Simulation summary

monoclinic HfO2(-111) ALD starting surface with 2.3 terminal hydroxyls and 2.3 bridging hydroxyls (OH) per nm², reaction O-MoCl4* + H2O → O-MoCl3(OH)* + HCl (co-reactant's ligand exchange; following O-H* + MoCl5 → O-MoCl4* + HCl; the grafted Mo is bonded to two O of the surface), slab model with a 1.31 nm² lateral cell | transition-state theory on rev-vdW-DF2//r2SCAN+rVV10 (remark: r2SCAN+rVV10 missed its lab check on barriers; a higher saddle may lie on the way; the barrier may be largely the molecule's release from another site) | log10 r (r in s⁻¹ per free site), from the gas phase at 1 Torr and 300 °C -4.0 | log10 r (r in s⁻¹ per free site), from the gas phase at 1 Torr and 400 °C -3.1 | log10 k_ads→TS (k in s⁻¹) at 100 °C -12.3 | log10 k_ads→TS (k in s⁻¹) at 200 °C -6.9 | log10 k_ads→TS (k in s⁻¹) at 300 °C -3.4 | log10 k_ads→TS (k in s⁻¹) at 400 °C -1.0
CH3C(ads) on Rh(211), slab area 1.07 × 10⁻¹⁴ cm² per cell | optB88-vdW//rev-vdW-DF2 | average formation energy per adsorbate with respect to CH4 and H2 gases, 9.4 adsorbates/nm² 1.50 eV | average formation energy per adsorbate with respect to CH4 and H2 gases, 11.2 adsorbates/nm² 1.83 eV
alpha-Al2O3 (space group R-3c), Br on the O site, q = +1 | r²SCAN | O Bader charge averaged over 2 atoms located 4.0 Å from the center of the defect -1.67 e
Cl⁻ production by DEA to gas-phase GeFCl with GeF as the neutral fragment | r2SCAN-D4//ωB97X-D3(BJ) (remark: not checked against measurements) | thermodynamic threshold energy at 0 K 0.71 eV
tetragonal (P42/nmc) HfO2 with Sr on 9.38% of the cation sites and compensating vacancies on 4.69% of the O sites, stress-free, one quasi-random Hf29Sr3O61 cell | r2SCAN+rVV10 (remark: the tetragonal cell is distorted, and is tetragonal only on average) | average Bader charge per Sr atom 1.59 e | average Bader charge per Hf atom 2.72 e | average Bader charge per O atom -1.37 e
Si(110), with one H on each top Si atom, etch step I(g) → I (on its neighbour Si), with the surface's Si-Si parted (the first reaction of I• near the Si-Si chain bond of (*Si)(*SiH)2SiI), 1.25 nm² cell | transition-state theory on HSE06-D3(BJ)//r2SCAN+rVV10 with a ωB97M-V cluster correction (remark: r2SCAN+rVV10 missed its lab check on barriers; a barrierless path may exist; another bond may react more easily; semilocal DFT tends to lower or remove radicals' barriers) | log10 k_ads→TS (s⁻¹) at 25 °C, adsorbed state as reactant 7.2 | log10 k_ads→TS (s⁻¹) at 250 °C, adsorbed state as reactant 9.6 | log10 k_ads→TS (s⁻¹) at 600 °C, adsorbed state as reactant 10.9
layered hexagonal AlN (layers constrained to be planar) with 50% of the cations replaced by Sc atoms that fill adjacent basal planes one after another, supercell of Al24Sc24N48, σ_ij = 0 for all components | HSE06 on r2SCAN+rVV10 geometries (remark: this method missed its lab check) | theoretical energy band gap (counting any defect levels) 3.05 eV
EtOH adsorbed on bare bixbyite In2O3(111), coverage 0.56 per nm², intact | ωB97M-V//r2SCAN+rVV10 | energy of adsorption, negative when adsorption is favorable -1.22 eV
amorphous InGaZnO_x (In/Ga/Zn molar ratio 1/3/6), Zn atom (bonded to 4 O; 3.84 Å from the defect) at interstitial H (charge -1; as a hydroxyl; nearest metals Zn at 2.3 Å, Zn at 2.4 Å, Ga at 2.4 Å, Zn at 2.7 Å and Zn at 2.9 Å) | r²SCAN (remark: such values missed their lab check; a learned potential made the glass; metals trap two of the electrons, and in HSE06 such forms are almost never as stable as charge +1; the sign means little, as η is near 1) | ⁶⁷Zn quadrupolar coupling constant C_Q -28.4 MHz | quadrupolar asymmetry parameter η_Q 0.91
W (space group Im-3m), O hopping between interstitial positions, at the highest-energy saddle point for 3D diffusion, O coordinated by 5 W | r²SCAN | shortest O-W interatomic distance 1.93 Å | distance from O to the nearest ideal W lattice site 1.62 Å | jump length of O 1.00 Å
gas-phase ion-pair formation e⁻ + ZnMe(vinyl) → ZnMe⁺ + C2H3⁻ + e⁻ | PBE0-D3(BJ)//ωB97X-D3(BJ) (remark: not checked against measurements) | thermodynamic threshold energy at 0 K 10.13 eV
splitting of Al(C2H5)2F* into Al(C2H5)F* and C2H5* on the Al3Ta(110) surface with aluminum as the outermost layer | r2SCAN+rVV10//rev-vdW-DF2 (remark: the same calculation in rev-vdW-DF2 missed its lab check; the top lies below the separated reactants or products) | activation barrier relative to the adsorbed reactant 0.09 eV | apparent activation energy relative to the gas-phase reactant -1.91 eV
wurtzite ZnO with Be on 8.33% of the cation sites, (0001) film at +1% biaxial strain, one quasi-random Zn44Be4O48 cell, single domain | GGA-PBEsol (remark: not checked against measurements) | elastic tensor component C11 208 GPa | elastic tensor component C12 118 GPa | elastic tensor component C13 106 GPa | elastic tensor component C33 209 GPa | elastic tensor component C44 42 GPa
the gas-phase reaction Zn(acac)2(NMe3) → Zn(acac)2 + NMe3, acac: acetylacetonato | a collision-limit estimate on PBE0-D3(BJ) (remark: not checked against measurements; at the collision or kT/h limit) | common logarithm of an upper bound on the high-pressure-limit rate constant in s⁻¹ at 300 °C 13.1
SiCl4* → SiCl3* + Cl* on the Si-terminated CoSi2(111) surface | r2SCAN+rVV10//rev-vdW-DF2 (remark: not checked against measurements) | ΔE of reaction with adsorbates at infinite separation -1.03 eV
tantalum nitride (TaN) (space group P-6m2), WC-type phase, preloaded to 2 GPa in hydrostatic tension, then stretched along [2-1-10], other stresses kept at their preload values, stress and strain measured from the preloaded state | RPBE | σ_true (tension, ε = 30%) 55.2 GPa
InGaZnO4 in the amorphous phase, Zn atom (bonded to 4 O; 3.72 Å from the defect) at interstitial H (charge -1; as H on metal; nearest metals Zn at 1.7 Å, Zn at 1.7 Å, Zn at 2.6 Å, Zn at 2.8 Å and Zn at 3.3 Å) | r²SCAN (remark: not checked against measurements; a learned potential made the glass; usually not the lowest form at this charge; includes a lasting rearrangement of the glass; without the cell's charged background, about 0.2 eV higher per unit of positive charge; with the core hole its sign may differ) | Zn 1s binding energy shift in the initial-state approximation, relative to the Zn mean in the pristine film -0.19 eV | initial-state contribution to the Zn 1s binding energy shift, referenced to the same atom with no defect present -0.15 eV
the reaction Ru(cymene)(chd)(g) + 43 O3(g) → Ru(s) + 16 CO2(g) + 43 O2(g) + 11 H2O(g), chd: 1,3-cyclohexadiene, cymene: p-cymene | CCSD(T) with measured sublimation enthalpies | enthalpy of reaction at 298 K -158.50 eV
the reaction NH* → H* + N* on Al/Ni-terminated NiAl(110) precovered with 10.7 O per nm², 0.94 nm² cell | harmonic transition-state theory on r2SCAN+rVV10//rev-vdW-DF2 (remark: the same calculation in rev-vdW-DF2 missed its lab check on clean surfaces' barriers; the surface itself rearranges; the layer rearranges into a higher form than its reference, and a lower one may exist) | log10 of the forward rate constant in s⁻¹ at 200 °C 1.8 | log10 of the forward rate constant in s⁻¹ at 300 °C 3.9 | log10 of the forward rate constant in s⁻¹ at 400 °C 5.3
polar orthorhombic (Pca21) Hf0.5Zr0.5O2 with B on 6.25% of the cation sites and compensating vacancies on 1.56% of the O sites, relaxed lattice parameters and positions (zero stress), one Hf15Zr15B2O63 SQS, no configurational averaging | r2SCAN+rVV10 (remark: not checked against measurements) | a lattice parameter 5.241 Å | b-axis lattice constant 5.057 Å | c 5.054 Å
an isolated pair of neutral Ne and Te atoms, lowest electronic state found, the interaction energy over the bare nuclei's repulsion | scalar-relativistic r2SCAN (remark: not checked against measurements) | Coulomb screening function at an internuclear distance of 1.8 Å 0.000864 | Coulomb screening function at an internuclear distance of 2 Å 0.000607 | Coulomb screening function at an internuclear distance of 2.2 Å 0.000355 | Coulomb screening function at an internuclear distance of 2.4 Å 0.000195 | Coulomb screening function at an internuclear distance of 2.6 Å 0.000103 | Coulomb screening function at an internuclear distance of 2.8 Å 5.08e-05
reaction cyclo[CCHCHCHCHCH]* → cyclo[CCCHCHCHCH]* + H* on Mo/N-terminated β-Mo2N(001) | optB88-vdW//rev-vdW-DF2 (remark: the same calculation in rev-vdW-DF2 missed its lab check) | activation barrier relative to the adsorbed reactant 0.43 eV
hydroxylated (101) face of α-cristobalite SiO2 with 4.9 OH nm⁻² present as single silanols, band of the O-H stretch of weakly hydrogen-bonded OH bonded to Si (the lower in wavenumber of 2 such; one mode per cell) at the reacting site before the step Hf-O-H* + HfCl4 → Hf-O-HfCl3* + HCl (earlier: HfCl4 binds at O-H and loses Cl as HCl, then H2O replaces the grafted group's Cl with OH, releasing HCl (three times)), computational cell 1.6 nm² in area | r2SCAN+rVV10 (remark: not checked against measurements) | IR intensity per cell with the field normal to the surface 16 km/mol
the aqueous cleavage of the Ge-Cl bond of Ge(OH)3-Cl by H2O2 (keeping its O-O bond), 3 further explicit waters, etchant at 1 mol/L, associative path | ωB97M-V/C-PCM//B3LYP-D4 (remark: this method missed its lab check) | ΔG(separated reactants → reactant complex) at 25 °C 16.0 kJ/mol | ΔG at 25 °C from the separated reactants to the first transition state (Ge–O bond formation with hydrogen transfer) 43.0 kJ/mol | Gibbs energy of the addition intermediate at 25 °C measured from the isolated reactants 30.3 kJ/mol | ΔG_TS2 relative to the free reactants (Ge-Cl breaking, T = 25 °C) 46.6 kJ/mol | ΔG_PC relative to isolated reactants (T = 25 °C) 41.1 kJ/mol